Calculated properties

| Compound | Symmetry | Case | Functional | Remark | Result |
|---|---|---|---|---|---|
| wurtzite GaN | - | Na_Ga, q = -2, n_def = 1 × 10²⁰ cm⁻³, no scattering by free carriers | PBEsol (partly with r²SCAN force constants) + T-matrix and Boltzmann transport | the same calculation in r2SCAN missed its lab check on dopants that give free carriers; the defect's scattering is probably a little low | mean phonon-defect scattering rate from the force-constant change alone (1 THz) 0.13 ns⁻¹; mean phonon-defect scattering rate from the force-constant change alone (1.5 THz) 0.71 ns⁻¹; mean phonon-defect scattering rate from the force-constant change alone (2 THz) 2.7 ns⁻¹; mean phonon-defect scattering rate from the force-constant change alone (3 THz) 73 ns⁻¹; mean phonon-defect scattering rate from the force-constant change alone (4 THz) 73 ns⁻¹; mean phonon-defect scattering rate from the force-constant change alone (6 THz) 58 ns⁻¹ |
| gaseous osmium tetroxide (OsO4) | - | O atom (bonded to Os; one of 4 alike), isolated, in vacuum | RPBE ΔSCF on r²SCAN+rVV10 geometries | its lab check passed, but lacked some of these elements | core-level O 1s binding energy (from the vacuum level, calibrated to one measured line) 539.21 eV; core-level O 1s binding-energy shift (relative to O bonded to 2 H in gaseous H2O) -0.69 eV |
| Ni/Si-terminated NiSi(111) with adsorbed Si3H8 | - | - | r²SCAN+rVV10//rev-vdW-DF2 | the same calculation in rev-vdW-DF2 missed its lab check on binding energies; some starts fell apart, so it may be short-lived | harmonic free energy of adsorption at 10 Pa (200 °C) 0.59 eV; harmonic free energy of adsorption at 10 Pa (300 °C) 0.84 eV; harmonic free energy of adsorption at 10 Pa (400 °C) 1.09 eV |
| Cu | Fm-3m, cubic | Sc on Cu's site at the top of the slip by 1/6[11-2] on (111) | r2SCAN | - | Bader charge of Sc (on the site nearest the fault plane) 1.52 e; distance from Sc to its nearest atom (on the site nearest the fault plane) 2.571 Å; Bader charge of Sc (far from the fault) 1.51 e; distance from Sc to its nearest atom (far from the fault) 2.602 Å; relaxation volume (far from the fault) 9.4 Å³ |
| baddeleyite-type HfO2 | - | Co_i, charge +3, spin 1, about Ci symmetry, nucleus: Co with 4 O at 1.82 to 1.84 Å and 2 Hf at 2.59 Å, part of the defect and with the most spin | HSE06 | not checked against measurements | quadrupole coupling eQVzz/h of ⁵⁹Co -91.0 MHz; field-gradient asymmetry η 0.60 |
| SiC | P63mc, hexagonal | Se on Si's site at the triple Shockley stacking fault (5,3) on (0001), 4H stacking, Zhdanov indices ordered towards the Si face, total charge 0 e | r²SCAN (VASP) | not checked against measurements; a lower structure may be missing | segregation energy (on the site nearest the fault plane, negative if bound, from the bulk's cubic site) 0.051 eV; segregation energy (on the lowest site near the fault, negative if bound, from the bulk's cubic site) -0.032 eV |
| reaction cyclo[CH(SiCl2)CHCHCHCH]* → cyclo[CH(SiCl)CHCHCHCH]* + Cl* on Si-terminated ZrSi2(021) (axes c < a < b) | - | - | rev-vdW-DF2 | this method missed its lab check | activation barrier from the adsorbed reactant 0.66 eV |
| cyclo[CH2CH2CHCHCH] adsorbed on Si-terminated NiSi2(111) | - | - | rev-vdW-DF2 | - | net Bader charge on the adsorbate -1.62 e; work function change on adsorption (one adsorbate per 1.15 nm²) -0.44 eV; highest harmonic wavenumber of the adsorbate 2977 cm-1 |
| clean (110) surface of NiAl | - | N atom (bonded to 2 N, and to Ni of the surface) of intact adsorbed benzotriazole, adsorbate coverage of 1.08 per nm² | RPBE ΔSCF on r²SCAN+rVV10 geometries | its lab check passed, but had no case like this | core-level N 1s binding energy (from the Fermi level, calibrated to one measured line) 400.19 eV |
| Ge(100)-(2×1) with H-Ge-Ge-H surface dimers | - | reaction Ge-H* + MoO2Cl2 → Ge-Cl* + MoHO2Cl (ligand's swap with surface hydrogen), A = 1.28 nm² per surface cell | transition-state theory on HSE06-D3(BJ)//r²SCAN+rVV10 with a ωB97M-V cluster correction | not checked against measurements; the products lie above the transition state | log10 of the rate of crossing the barrier in s⁻¹ (from the gas at 1 Torr, per free site, 100 °C) -4.1; log10 of the rate of crossing the barrier in s⁻¹ (from the gas at 1 Torr, per free site, 200 °C) -3.1; log10 of the rate of crossing the barrier in s⁻¹ (from the gas at 1 Torr, per free site, 300 °C) -2.4; log10 of the rate of crossing the barrier in s⁻¹ (from the gas at 1 Torr, per free site, 400 °C) -1.9; log10 of the rate constant of crossing the barrier in s⁻¹ (from the adsorbed state, 100 °C) -0.1; log10 of the rate constant of crossing the barrier in s⁻¹ (from the adsorbed state, 200 °C) 2.5 |
| SiH3(NiPr2) adsorbed on bare θ-TaN(0001), ending in Ta | - | coverage 1.12 per nm², reacted: split into SiC6H16N (on Ta) and H (on Ta), 1 Si-H bond opened | rev-vdW-DF2 | the same calculation in r2SCAN+rVV10 missed its lab check; the surface is metastable, as it has a lower form; other products may be lower | reactive adsorption energy from the gas (negative if exothermic) -4.45 eV |
| methylated amorphous SiO2 (a model of SiOCH), with 2.8 Si-CH3 and 1.4 OH per nm² | - | reaction PH3 → PH2* + H* (with the H going to the surface's O, opening one of the surface's Si-O bonds), 1.45 nm² cell | ωB97M-V//r²SCAN+rVV10 | r2SCAN+rVV10 missed its lab check on barriers; a lower path may exist; one patch of a glass that a learned potential made; the slab may have a lower form | activation barrier (from the adsorbed state) 2.99 eV; transition-state energy (relative to the separated reactants) 2.57 eV |
| WCl2 + H⁻ channel of DEA to gaseous WHCl2 | - | - | B2GP-PLYP-D3(BJ)//ωB97X-D3(BJ) | not checked against measurements; a ground state's spin is unsure | thermochemical threshold energy at 0 K 2.43 eV |
| gaseous (hexafluoroacetylacetonato)(vinyltrimethylsilane)copper (Cu(hfac)(vtms)) | - | C atom (bonded to H and 2 C), isolated, in vacuum | RPBE ΔSCF on r²SCAN+rVV10 geometries | its lab check passed, but lacked some of these elements | core-level C 1s binding energy (from the vacuum level, calibrated to one measured line) 290.50 eV; core-level C 1s binding-energy shift (relative to C bonded to 4 H in gaseous CH4) -0.34 eV |
| the aqueous cleavage of the Si-N bond of SiF3-N(SiH3)2 (a cluster model of silicon nitride) by H3PO4 with H3O⁺ | - | 3 further explicit waters, etchant at 1 mol/L, its parts already together, associative path | ωB97M-V/C-PCM//B3LYP-D4 | this method missed its lab check; ωB97M-V's Si-N barriers are far below those from measured etch rates | Gibbs energy barrier at 25 °C (largest rise from the reactants or any minimum reached first) 41.7 kJ/mol; log10 of the Eyring rate per bond in s⁻¹ (25 °C, 1 mol/L of preassociated etchant) 5.5 |
| gas-phase reaction TeH(nPr) → Te + C3H8 | - | - | PBE0-D3(BJ) | - | magnitude of the transition state's imaginary frequency 979 cm-1; Te-H distance in the transition state (breaking bond) 1.721 Å; Te-C distance in the transition state (breaking bond) 2.437 Å; C-H distance in the transition state (forming bond) 1.428 Å |
| an O vacancy near the interface of amorphous Al2O3 on amorphous InGa3Zn2O8 | - | 2.3 Å into the amorphous InGa3Zn2O8 from interface 2, total charge +1, reaction: H in the O vacancy → the vacancy + H on a nearby anion | HSE06 | one path at one site in one model; not checked against measurements | forward barrier 1.30 eV |
| amorphous In-Ga-Zn-O (In:Ga:Zn = 5:1:6) | - | In atom (bonded to 5 O; 3.98 Å from the defect) at an O vacancy (charge +2; the missing O was bonded to 4 In; nearest metals In at 1.7 Å, In at 2.1 Å, In at 2.3 Å, In at 2.5 Å and Zn at 3.2 Å) | LAK on r²SCAN geometries | such values missed their lab check, which had only other elements; a learned potential made the glass; includes a lasting rearrangement of the glass | quadrupole coupling C_Q of ¹¹⁵In -225 MHz |
| Si(111) surface with all other surface sites capped by H | - | reaction SiH3CH3(g) → SiH2CH3* + H* (dissociative adsorption) at two neighbouring top atoms (bare Si and bare Si), A = 1.15 nm² per surface cell | r²SCAN+rVV10 | - | zero-point correction to the activation barrier (from the adsorbed state) -0.03 eV; zero-point correction to the transition-state energy (relative to the separated reactants) -0.02 eV; zero-point correction to the adsorption energy before reaction 0.01 eV; zero-point correction to the reaction energy (from the separated reactants to the product) 0.05 eV |
| gaseous ZnH(NHtBu) | - | name: (tert-butylamido)hydridozinc | ωB97M-V without VV10//ωB97X-D3(BJ) | - | dipole moment 0.65 D |
| MoCl4* → MoCl3* + Cl* on Mo(110) with 5.3 × 10¹⁴ Cl atoms/cm² present beforehand | - | in-plane cell area 1.12 nm² | harmonic transition-state theory on rev-vdW-DF2 | this method missed its lab check on clean surfaces' barriers; the layer rearranges into a higher form than its reference, and a lower one may exist; may be too fast, as any rise to the separated fragments isn't counted; further bonds break past the saddle | log10 of the reaction probability per collision from the gas (300 °C, if the layer doesn't block it) 0.0 |
| H2O(a) + O(a) → 2 OH(a) step at the Al3Ti(110) surface terminated by Al atoms | - | - | harmonic transition-state theory on optB88-vdW//rev-vdW-DF2 | the same calculation in rev-vdW-DF2 missed its lab check on barriers | log10 of the forward rate constant in s⁻¹ (200 °C, per site at unit coverages) 11.1; log10 of the forward rate constant in s⁻¹ (300 °C, per site at unit coverages) 11.2; log10 of the forward rate constant in s⁻¹ (400 °C, per site at unit coverages) 11.3; log10 of the backward rate constant in s⁻¹ (300 °C, per site at unit coverages) 10.3 |
| clean (110) surface of RuAl | - | surface Ru atom (bonded to 6 Al and 4 Ru, and to Cl and Al of the adsorbate; 0.1 Å above the adsorbate-free surface's top heavy atom) beside intact adsorbed AlMe2Cl, adsorbate coverage of 1.00 per nm² | PBEsol ΔSCF on r²SCAN+rVV10 geometries | its lab check passed, but had no case like this; its calibration, in a metal, may not carry over; at best metastable, as a reacted form is lower | core-level Ru 3d5/2 binding energy (from the Fermi level, calibrated to one measured line) 278.80 eV |
| α-Al2O3 | R-3c, rhombohedral | Cu_Al, defect charge -2, with off-site relaxation of Cu, no phonon scattering by electrons or holes, mean over crystal directions | r²SCAN + T-matrix and Boltzmann transport | this method missed its lab check on dopants that give free carriers; the defect's scattering is probably a little low; may not be converged in the phonon mesh | threshold defect concentration (lowering the lattice thermal conductivity at 300 K by 10%) 2.2e+19 cm⁻³; threshold defect concentration (lowering the lattice thermal conductivity at 300 K by 50%) 3.6e+20 cm⁻³ |